First-principles data

Formula & Symmetry & Case & Functional & Result \\
\hline
Al$_{3}$Ga$_{2}$P$_{4}$As & Imm2, #44 & (010) in-plane biaxial strain of +1.2% & SevenNet-0 (machine-learned potential) & energy difference ΔE with respect to the unstrained lattice 2.515 meV per atom; mean biaxial stress (tension positive) 1.579 GPa \\
K$_{4}$O$_{6}$SSe & P3m1 & (0001) plane strained biaxially by -1% & PBEsol & energy difference ΔE with respect to the unstrained lattice 0.685 meV per atom; mean biaxial stress (tension positive) -0.599 GPa \\
SrCO3 & R3m & +1.5% uniaxial strain along [0001], other dimensions held & BEEF-vdW & energy difference ΔE with respect to the unstrained lattice 0.213 meV per atom; uniaxial tensile stress (negative in compression) 0.725 GPa \\
SnCu$_{2}$Cl$_{6}$ & R3, #146 & (0001) in-plane biaxial strain of +3% & r²SCAN+D3(BJ)-ATM+SOC & energy difference ΔE with respect to the unstrained lattice 7.764 meV per atom; mean biaxial stress (tension positive) 1.702 GPa \\
CdSe & R3m, #160 & [1-100] axis strained uniaxially by -1% & PET-MAD-S 1.6 (machine-learned potential) & energy difference ΔE with respect to the unstrained lattice 0.408 meV per atom; uniaxial tensile stress (negative in compression) -0.450 GPa \\
chalcopyrite InCuS$_{2}$ & - & (001) in-plane biaxial strain of +3% & LDA & energy difference ΔE with respect to the unstrained lattice 7.890 meV per atom; mean biaxial stress (tension positive) 2.172 GPa \\
SnGeO$_{4}$ & Pmmm, #47 & [100] axis strained uniaxially by +4.5% & r²SCAN & energy difference ΔE with respect to the unstrained lattice 21.62 meV per atom; uniaxial tensile stress (negative in compression) 13.87 GPa \\
chalcopyrite AlAgS$_{2}$ & - & +2.4% biaxial strain parallel to (001), zero out-of-plane strain & PBEsol & energy difference ΔE with respect to the unstrained lattice 11.01 meV per atom; mean biaxial stress (tension positive) 3.439 GPa \\
AlGa$_{3}$PN$_{3}$ & Pm, #6 & [100] axis strained uniaxially by +1.6% & SevenNet-0 (machine-learned potential) & energy difference ΔE with respect to the unstrained lattice 1.554 meV per atom; uniaxial tensile stress (negative in compression) 2.335 GPa \\
SrSbBiO$_{6}$ & P312, #149 & [11-20] axis strained uniaxially by -3% & OFR2 & energy difference ΔE with respect to the unstrained lattice 5.203 meV per atom; uniaxial tensile stress (negative in compression) -3.546 GPa \\
CsIF$_{6}$ & R-3, #148 & (10-10) in-plane biaxial strain of +2% & LDA & energy difference ΔE with respect to the unstrained lattice 2.020 meV per atom; mean biaxial stress (tension positive) 0.957 GPa \\
Al$_{3}$VZr$_{2}$ & R-3m, #166 & [0001] axis strained uniaxially by +2.4% & PET-OMat-S (machine-learned potential) & energy difference ΔE with respect to the unstrained lattice 4.560 meV per atom; uniaxial tensile stress (negative in compression) 3.535 GPa \\
calcium titanate-type Al$_{2}$MgO$_{4}$ & - & [100] axis strained uniaxially by +2.25% & rigid-ion Morse (force field) & energy difference ΔE with respect to the unstrained lattice 5.439 meV per atom; uniaxial tensile stress (negative in compression) 8.909 GPa \\
InHg$_{2}$AgS$_{4}$ & I-42m, #121 & [001] axis strained uniaxially by +2% & PBEsol & energy difference ΔE with respect to the unstrained lattice 0.784 meV per atom; uniaxial tensile stress (negative in compression) 0.518 GPa \\
gamma-Si3N4 & Fd-3m & +1.5% uniaxial strain along [111] & LAK & energy difference ΔE with respect to the unstrained lattice 4.394 meV per atom; uniaxial tensile stress (negative in compression) 11.57 GPa \\
Ga3Al2PAs4 & R3m & -0.8% uniaxial strain along [11-20] & r²SCAN & energy difference ΔE with respect to the unstrained lattice 0.565 meV per atom; uniaxial tensile stress (negative in compression) -1.020 GPa \\
Cu6SnWSe4S4 & Imm2 & +2.4% biaxial strain in the (010) plane & r²SCAN & energy difference ΔE with respect to the unstrained lattice 7.316 meV per atom; mean biaxial stress (tension positive) 2.284 GPa \\
HgZnSTe & I212121 & +1.5% uniaxial strain along [001], other dimensions held & PBEsol & energy difference ΔE with respect to the unstrained lattice 1.307 meV per atom; uniaxial tensile stress (negative in compression) 1.057 GPa \\
ZnTe & F-43m, #216 & -1.5% biaxial strain parallel to (001), zero out-of-plane strain & r²SCAN+D3(BJ)+SOC & energy difference ΔE with respect to the unstrained lattice 4.693 meV per atom; mean biaxial stress (tension positive) -1.846 GPa \\
B4N2PAs & R3m & +0.8% uniaxial strain along [11-20] & r²SCAN & energy difference ΔE with respect to the unstrained lattice 0.494 meV per atom; uniaxial tensile stress (negative in compression) 2.169 GPa \\
chalcopyrite AgInS2 & I-42d & -4.5% biaxial strain in the (001) plane & PBEsol & energy difference ΔE with respect to the unstrained lattice 15.41 meV per atom; mean biaxial stress (tension positive) -2.308 GPa \\
Al$_{4}$PAsSb$_{2}$ & R3m, #160 & sheared by +2.4% between the [1-100] and [11-20] axes & SOGGA11 & energy difference ΔE with respect to the unstrained lattice 1.348 meV per atom; shearing stress 0.659 GPa \\
Sr$_{2}$CN$_{2}$F$_{2}$ & P-3m1, #164 & [1-100] axis strained uniaxially by +0.5% & PBEsol & energy difference ΔE with respect to the unstrained lattice 0.090 meV per atom; uniaxial tensile stress (negative in compression) 0.351 GPa \\
RbBrF6 & R-3m & -1.5% biaxial strain in the (10-10) plane & PBEsol & energy difference ΔE with respect to the unstrained lattice 0.650 meV per atom; mean biaxial stress (tension positive) -0.408 GPa \\
Al$_{2}$GaN$_{3}$ & I-4m2, #119 & [001] axis strained uniaxially by -3% & r²SCAN & energy difference ΔE with respect to the unstrained lattice 5.436 meV per atom; uniaxial tensile stress (negative in compression) -4.998 GPa \\
LuBa$_{2}$PO$_{6}$ & Fm-3m, #225 & +1.6% biaxial strain parallel to (001), zero out-of-plane strain & optPBE-vdW & energy difference ΔE with respect to the unstrained lattice 6.584 meV per atom; mean biaxial stress (tension positive) 5.272 GPa \\
HgAg$_{2}$GeS$_{2}$Te$_{2}$ & C2, #5 & [010] axis strained uniaxially by -4.5% & PBEsol & energy difference ΔE with respect to the unstrained lattice 3.804 meV per atom; uniaxial tensile stress (negative in compression) -0.954 GPa \\
wurtzite CdS & - & [11-20] axis strained uniaxially by -2% & PET-OMAD-S (machine-learned potential) & energy difference ΔE with respect to the unstrained lattice 1.485 meV per atom; uniaxial tensile stress (negative in compression) -0.975 GPa \\
Mg$_{4}$Na$_{2}$Cs$_{2}$SbAs$_{3}$ & I4mm, #107 & (001) in-plane biaxial strain of -3.6% & PBEsol & energy difference ΔE with respect to the unstrained lattice 14.84 meV per atom; mean biaxial stress (tension positive) -2.349 GPa \\
SnHgAg$_{2}$S$_{2}$Se$_{2}$ & Fmm2, #42 & (001) in-plane biaxial strain of +1.2% & BEEF-vdW & energy difference ΔE with respect to the unstrained lattice 0.816 meV per atom; mean biaxial stress (tension positive) 0.403 GPa \\
Al$_{3}$RhIr$_{2}$ & Cmmm, #65 & (001) in-plane biaxial strain of -2% & MACE-MPA-0 (machine-learned potential) & energy difference ΔE with respect to the unstrained lattice 11.09 meV per atom; mean biaxial stress (tension positive) -6.351 GPa \\
rock-salt SrO & Fm-3m & -0.8% uniaxial strain along [111] & PET-MAD-S 1.6 (machine-learned potential) & energy difference ΔE with respect to the unstrained lattice 0.476 meV per atom; uniaxial tensile stress (negative in compression) -1.093 GPa \\